{"formula": "Au2Ge4NbZr", "sg": "P4mm, tetragonal", "xc": "r²SCAN", "real part of the dielectric function at 633 nm": 4.2, "imaginary permittivity ε″ at 633 nm": 32}
{"formula": "CoGe3Zr", "sg": "Pbcm, orthorhombic", "xc": "r²SCAN", "density of states at the Fermi level [per eV per atom]": 0.43}
{"formula": "YPd5In2", "sg": "I4/mmm", "xc": "r²SCAN", "ρ × λ (worst axis) [×10⁻¹⁶ Ω m²]": 25.9}
{"formula": "AsAuV6", "sg": "Pm-3, cubic", "xc": "r²SCAN", "absorptive part of the interband relative permittivity at 3 eV": 21, "absorptive part of the interband relative permittivity at 5 eV": 8.8}
{"formula": "MgNi3Si2", "sg": "P6/mmm", "xc": "r²SCAN", "remark": "metallic, and in good metals electrons carry most of the heat", "B/G": 1.93, "longitudinal sound velocity [km/s]": 6.96, "shear-wave speed c_s [km/s]": 3.86, "average acoustic velocity [km/s]": 4.30, "Debye temperature (Θ_D) [K]": 547, "minimum phonon thermal conductivity [W/mK]": 1.5}
{"formula": "Au6In2Si", "sg": "R-3m, rhombohedral", "xc": "r²SCAN", "shortest Au–Si distance [angstrom]": 2.49, "shortest In–Si distance [angstrom]": 2.85}
{"formula": "CaCdCl6Tl2", "sg": "P4mm, tetragonal", "xc": "r2SCAN+rVV10", "shortest Cd–Cl distance [angstrom]": 2.57, "shortest Ca–Cl distance [angstrom]": 2.61, "shortest Tl–Cl distance [angstrom]": 3.33}
{"formula": "Br7Ce2Rb", "sg": "Cmmm, orthorhombic", "xc": "r2SCAN+U shifted to the HSE06 gap", "E_onset (direct absorption, α = 1/μm) [eV]": 4.98, "theoretical offset of the absorption onset above the band gap [eV]": 0.75, "E_onset (direct absorption, α = 10/μm) [eV]": 5.87, "direct contribution to the absorption coefficient at 589 nm [per μm]": 0.00, "η_max of an ideal 0.5 μm thick solar cell (direct transitions only) [%]": 0.0}
{"formula": "Al2CoFe", "sg": "P4/mmm, tetragonal", "xc": "r²SCAN", "heat of formation [eV/atom]": -0.35}
{"formula": "Br4Ga5La10", "sg": "I4/mcm, tetragonal", "xc": "r2SCAN+rVV10", "mean Bader basin volume V_Bader of La [Å3]": 26.6, "mean Bader basin volume V_Bader of Ga [Å3]": 31.1, "mean Bader basin volume V_Bader of Br [Å3]": 30.3}
{"formula": "Mg(ClO3)2·2H2O", "sg": "P21/c, monoclinic", "xc": "r2SCAN+rVV10", "magnesium electric field gradient (V_zz) [×10²¹ V/m²]": -0.93, "Mg-site field-gradient asymmetry parameter": 0.24, "magnitude of the Mg quadrupole coupling constant [MHz]": 4.49, "max. NQR freq. (Mg) [MHz]": 1.33, "chlorine electric field gradient (V_zz) [×10²¹ V/m²]": -30.2, "Cl-site field-gradient asymmetry parameter": 0.05}
{"formula": "Ti5Ga2Te2", "sg": "Cmce", "xc": "r²SCAN", "Te 5s orbital occupancy per atom": 1.7, "tellurium 5s band centre (filled states only, Fermi level at zero) [eV]": -12.89, "Te 5p orbital occupancy per atom": 4.4, "tellurium 5p band centre (filled states only, Fermi level at zero) [eV]": -4.65}
{"formula": "CaCo4Sn6", "sg": "I-42m, tetragonal", "xc": "r²SCAN", "density of states at the Fermi level [per eV per atom]": 0.42}
{"formula": "Ca4MgAg", "sg": "P4/mmm", "xc": "r²SCAN", "density of states at the Fermi level [per eV per atom]": 0.91}
{"formula": "La8MgCo4", "sg": "C2/m", "xc": "r²SCAN", "5d-projected local density of states at the Fermi level per eV per lanthanum atom": 0.85, "4f-projected local density of states at the Fermi level per eV per lanthanum atom": 0.081, "3d-projected local density of states at the Fermi level per eV per cobalt atom": 0.25}
{"formula": "Cs2Mg2Te3", "sg": "C2/m", "xc": "r2SCAN+rVV10", "magnitude of the Mg quadrupole coupling constant [MHz]": 2.41, "max. NQR freq. (Mg) [MHz]": 0.665}